Computed values

Q: What does HSE06 on r2SCAN geometries give for an O atom (bonded to 1 In, 1 Ga and 1 Zn at 1.93 to 2.09 Å) in amorphous InGaZnO4 (a-InGaZnO4) (quenched, defect-free, sample ID 2) (remark: such values missed their lab check; a learned potential made the glass)?
A: The quadrupole coupling C_Q of ¹⁷O is 3.30 MHz.

Task: estimate the r2SCAN with semicore states result for an O atom (bonded to 3 In and 2 Zn at 2.16 to 2.40 Å) in amorphous In-Zn mixed oxide with a molar In-to-Zn ratio of 1:1 (quenched, defect-free, sample ID 4) (remark: such values missed their lab check; a learned potential made the glass; the sign means little, as η is near 1).
Answer: quadrupole coupling C_Q of ¹⁷O -1.72 MHz

Q: What does LAK on r2SCAN geometries give for an O atom (bonded to 1 In, 1 Ga and 1 Zn; 3.05 Å from the defect) at interstitial H (charge -1; as a hydroxyl; nearest metals In at 2.5 Å, In at 2.6 Å, Zn at 2.6 Å, Zn at 2.8 Å and In at 2.9 Å) in amorphous oxide with a metal composition of In:Ga:Zn = 1:1:2 (remark: such values missed their lab check; a learned potential made the glass; metals trap two of the electrons, and in HSE06 such forms are almost never as stable as charge +1)?
A: The quadrupole coupling C_Q of ¹⁷O is 3.98 MHz.

Task: estimate the HSE06 on r2SCAN geometries result for an O atom (bonded to 3 Ga; 2.41 Å from the defect) at an O vacancy holding one H (charge +1; as H on metal; the missing O was bonded to 4 Ga; nearest metals Ga at 1.8 Å, Ga at 2.0 Å, Ga at 2.2 Å, Ga at 2.2 Å and Ga at 3.3 Å) in amorphous In-Ga oxide (In:Ga = 1:2) (remark: such values missed their lab check; a learned potential made the glass).
Answer: quadrupole coupling C_Q of ¹⁷O 5.09 MHz

Task: estimate the LAK on r2SCAN geometries result for an O atom (bonded to 4 Ga; 3.04 Å from the defect) at interstitial H (charge -1; as H on metal; nearest metals Ga at 1.5 Å, Ga at 3.0 Å, Ga at 3.1 Å, Ga at 3.1 Å and Ga at 3.2 Å) in amorphous Ga2O3 (a-Ga2O3) (remark: such values missed their lab check; a learned potential made the glass; usually not the lowest form at this charge).
Answer: quadrupole coupling C_Q of ¹⁷O 4.15 MHz

Q: What does r2SCAN give for an O atom (bonded to 1 In and 2 Ga; 1.68 Å from the defect) at interstitial H (charge -1; as a hydroxyl; nearest metals Ga at 2.4 Å, Ga at 2.5 Å, In at 2.6 Å, Ga at 2.7 Å and In at 2.9 Å) in amorphous oxide with a metal composition of In:Ga:Zn = 1:4:1 (remark: such values missed their lab check; a learned potential made the glass; metals trap two of the electrons, and in HSE06 such forms are almost never as stable as charge +1; includes a lasting rearrangement of the glass)?
A: The quadrupole coupling C_Q of ¹⁷O is 5.42 MHz and the field-gradient asymmetry η is 0.17.

Task: estimate the r2SCAN result for an O atom (bonded to 2 In and 1 Zn at 1.96 to 2.08 Å) in amorphous oxide with a metal composition of In:Ga:Zn = 4:2:3 (quenched, defect-free, sample ID 5) (remark: such values missed their lab check; a learned potential made the glass).
Answer: quadrupole coupling C_Q of ¹⁷O 3.74 MHz and field-gradient asymmetry η 0.50

Task: estimate the HSE06 on r2SCAN geometries result for an O atom (of a hydroxyl; neighbours In at 2.20 Å (which has 5 O), In at 2.22 Å (6 O), In at 2.25 Å (5 O); H at 0.971 Å; 0.97 Å from the defect) at interstitial H (charge -1; as a hydroxyl; nearest metals In at 2.4 Å, In at 2.5 Å, In at 2.5 Å, In at 2.6 Å and In at 3.1 Å) in amorphous oxide with a metal composition of In:Ga:Zn = 10:1:1 (remark: such values missed their lab check; a learned potential made the glass; it may ionize in a larger cell; metals trap two of the electrons, and in HSE06 such forms are almost never as stable as charge +1; includes a lasting rearrangement of the glass).
Answer: quadrupole coupling C_Q of ¹⁷O -4.72 MHz and field-gradient asymmetry η 0.37

Task: estimate the HSE06 on r2SCAN geometries result for an O atom (bonded to 1 In, 1 Ga and 2 Zn; 2.93 Å from the defect) at an O vacancy (charge +2; the missing O was bonded to 1 In, 2 Ga and 1 Zn; nearest metals Zn at 2.3 Å, In at 2.6 Å, Ga at 2.8 Å, Ga at 2.9 Å and Ga at 3.1 Å) in amorphous oxide with a metal composition of In:Ga:Zn = 1:3:6 (remark: such values missed their lab check; a learned potential made the glass).
Answer: quadrupole coupling C_Q of ¹⁷O 2.05 MHz